First-principles data

crystal  symmetry  method  ΔE relative to the B1 phase [meV atom⁻¹]
hafnium nitride  #194  PET-MAD-S 1.6 (machine-learned potential)  2.87
h-MgO  P63/mmc  GGA-PBE  37.00